Simulation summary

silicon carbide (SiC) (P6₃mc, no. 186), Na_i at the C-terminated core of the 90° Shockley partial of a basal-plane dislocation, 4H polytype, Burgers vector 1/3⟨1-100⟩, line along ⟨11-20⟩, glide plane (0001), core structure: glide set, with the single-period reconstruction, one defect per 12.3 Å of line
functional: DFT-r2SCAN
remark: this method missed its lab check in Si; the clean core has a lower form, which was corrected for
defect–dislocation binding energy at E_F = E_V + 0.51 eV, positive for attraction: 2.13 eV
defect–dislocation binding energy at E_F = E_V + 2.07 eV, positive for attraction: 2.94 eV

isolated In atom dissolved in compacted a-SiO₂, defect charge +2, E_F at mid-gap, mean over cells (lowest-energy site in each)
functional: DD-PBE0 on r2SCAN geometries
remark: not checked against measurements; the glass is a bond-switching model
insertion energy relative to an isolated In atom: 0.37 eV

gallium arsenide (GaAs) (F4̄3m, no. 216), ordered Sb-for-As substitution (1 per 8 As sites), cell formula Ga₈As₇Sb, SG F4̄3m, charge 0, tensile axis [111], other σ_ij = 0
functional: DFT-r2SCAN
true stress at 1% tensile strain: 1.35 GPa
true stress at 2.5% tensile strain: 3.21 GPa
true stress at 5% tensile strain: 6.14 GPa
true stress at 7.5% tensile strain: 8.59 GPa
true stress at 10% tensile strain: 10.6 GPa
true stress at 12.5% tensile strain: 11.8 GPa

Re (P63/mmc), free-standing 1.9 nm thick (10-11) film, 18 atomic layers, both faces Re-terminated and cut 0.35 Å above the next layer, 300 K, current along [11-2-3]
functional: RPBE on rescaled r2SCAN geometries
remark: not checked against measurements
ballistic Landauer conductance per unit width at μ − E_F = -0.2 eV: 18.4 G₀/nm
ballistic Landauer conductance per unit width at μ − E_F = -0.1 eV: 18.6 G₀/nm
ballistic Landauer conductance per unit width at μ − E_F = +0.1 eV: 16.1 G₀/nm
ballistic Landauer conductance per unit width at μ − E_F = +0.2 eV: 17.0 G₀/nm